DFT results

two-atom system of uncharged V and Kr in free space, lowest state found, referenced to the free atoms; scalar-relativistic ωB97M-V (remark: not checked against measurements); interatomic potential at 1.2 Å: 56.55 eV; interatomic potential at 1.3 Å: 38.29 eV; interatomic potential at 1.4 Å: 26.17 eV; interatomic potential at 1.5 Å: 17.96 eV; interatomic potential at 1.6 Å: 12.23 eV; interatomic potential at 1.8 Å: 5.565 eV
two-atom system of uncharged P and Hg in free space, lowest state found, referenced to the free atoms; scalar-relativistic MP2 (remark: not checked against measurements); interatomic potential at 1.8 Å: 4.010 eV; interatomic potential at 2 Å: 1.640 eV; interatomic potential at 2.2 Å: 0.961 eV; interatomic potential at 2.4 Å: 0.468 eV; interatomic potential at 2.6 Å: 0.248 eV
an isolated pair of neutral Te and Ta atoms, lowest electronic state found, relative to the separate atoms; scalar-relativistic ωB97M-V (remark: not checked against measurements); interatomic potential at 0.4 Å: 8278.5 eV; interatomic potential at 0.45 Å: 5708.8 eV; interatomic potential at 0.5 Å: 4065.7 eV; interatomic potential at 0.6 Å: 2215.1 eV; interatomic potential at 0.7 Å: 1266.6 eV; interatomic potential at 0.8 Å: 747.3 eV
an isolated pair of neutral Al and Sb atoms, lowest electronic state found, relative to the separate atoms; scalar-relativistic PBE0 (remark: not checked against measurements); interatomic potential at 1.2 Å: 47.62 eV; interatomic potential at 1.3 Å: 32.24 eV; interatomic potential at 1.4 Å: 21.82 eV; interatomic potential at 1.5 Å: 14.55 eV; interatomic potential at 1.6 Å: 9.393 eV; interatomic potential at 1.8 Å: 3.173 eV
two-atom system of uncharged Se and Rb in free space, lowest state found, referenced to the free atoms; scalar-relativistic LDA (remark: not checked against measurements); interatomic potential at 2.2 Å: -0.952 eV; interatomic potential at 2.4 Å: -2.064 eV
two-atom system of uncharged S and Ag in free space, lowest state found, referenced to the free atoms; scalar-relativistic r2SCAN (remark: not checked against measurements); interatomic potential at 0.6 Å: 793.5 eV; interatomic potential at 0.7 Å: 483.1 eV; interatomic potential at 0.8 Å: 289.9 eV; interatomic potential at 0.9 Å: 173.5 eV; interatomic potential at 1 Å: 105.9 eV; interatomic potential at 1.1 Å: 66.02 eV
an isolated pair of neutral Be and S atoms, lowest electronic state found, relative to the separate atoms; scalar-relativistic MP2 (remark: not checked against measurements); interatomic potential at 1.4 Å: -0.929 eV; interatomic potential at 1.5 Å: -2.469 eV
two-atom system of uncharged H and He in free space, lowest state found, referenced to the free atoms; scalar-relativistic ωB97M-V (remark: not checked against measurements); interatomic potential at 0.4 Å: 14.42 eV; interatomic potential at 0.45 Å: 11.25 eV; interatomic potential at 0.5 Å: 9.027 eV; interatomic potential at 0.6 Å: 6.203 eV; interatomic potential at 0.7 Å: 4.522 eV; interatomic potential at 0.8 Å: 3.396 eV